Computed values

Mn1 Ni1 S1 Se1 (space group Pmm2, orthorhombic), +2% axial strain in the [010] direction by r2SCAN+rVV10 => longest Ni–neighbour distance in the first coordination sphere 2.571 angstrom, average strain perpendicular to the loading direction -0.639 %
Ba2YZrO6 (space group C2/m), +2.25% biaxial strain in the (010) plane, other dimensions held by OFR2 => electronic DOS in a window of about ±0.2 eV centered on the Fermi energy 0.967 states/eV per atom
WMn₂ intermetallic (space group Fd3̄m, cubic) by DFT-r2SCAN => electronic DOS in a window of about ±0.2 eV centered on the Fermi energy 1.119 states/eV per atom
Ba1 Hf1 Nb1 O6 Pb1 (space group P4₂/mmc, tetragonal) by MACE-MPA-0 (machine-learned potential) => V/N 14 Å³ per atom